Calculated properties

Task: estimate the r²SCAN result for a periodically ordered alloy containing 1 Si_Ge per 2 Ge lattice sites in Ge [Fd-3m] (GeSi (F-43m), uncharged cell, pure shear stress on (111) along [11-2], other stresses zero).
Answer: separation of the germanium–silicon neighbours most extended by the load when sheared to 0% strain 2.402 Å, separation of the germanium–silicon neighbours most extended by the load when sheared to 1.4% strain 2.405 Å, separation of the germanium–silicon neighbours most extended by the load when sheared to 3.5% strain 2.411 Å, separation of the germanium–silicon neighbours most extended by the load when sheared to 7% strain 2.420 Å, separation of the germanium–silicon neighbours most extended by the load when sheared to 10.5% strain 2.428 Å and separation of the germanium–silicon neighbours most extended by the load when sheared to 14% strain 2.435 Å